Simulation summary

At the r2SCAN+rVV10 level, N in place of O at the 180° domain wall on (010) in polar orthorhombic (Pca21) HfO2 (with the tetragonal pattern kept and the polar layers in register, at -1% biaxial strain across the polar axis, charge -1, defect at (0.25, 0.75, 0.25) of the non-polar parent's cell, 3-fold O site, one defect per 53 Å² of wall) shows a shortest bond of N (at its best place at the wall) of 2.05 Å, a Bader charge of N (at its best place at the wall) of -1.77 e, a shortest bond of N (in its preferred domain) of 1.98 Å and a Bader charge of N (in its preferred domain) of -1.70 e.
At the r2SCAN+rVV10 level, N-doped 180° (010) domain wall (N on the O site) in the polar orthorhombic Pca2_1 phase of Hf<sub>0.5</sub>Zr<sub>0.5</sub>O<sub>2</sub> (with the tetragonal pattern kept and the polar layers in register, cations ordered in planes that alternate along c, at +1% biaxial strain across the polar axis, charge -1, defect at (0.25, 0.75, 0.25) of the non-polar parent's cell, 3-fold O site, one defect per 53 Å² of wall) shows a shortest bond of N (at its best place at the wall) of 2.06 Å, a Bader charge of N (at its best place at the wall) of -1.74 e, a shortest bond of N (in its preferred domain) of 2.00 Å and a Bader charge of N (in its preferred domain) of -1.66 e.
According to r2SCAN+rVV10, Ta in place of Hf paired with N in place of O at the 180° domain wall on (010) in polar orthorhombic (Pca21) Hf0.5Zr0.5O2 (with the tetragonal pattern reversed and the polar layers in register, which is locally Pbca, cations ordered in planes that alternate along c, charge 0, defect at (0, 0, 0) and (0.25, -0.25, 0.25) of the non-polar parent's cell, 3-fold O site, one defect per 53 Å² of wall) has a shortest bond of N (in its preferred domain) of 1.92 Å and a Bader charge of N (in its preferred domain) of -1.60 e.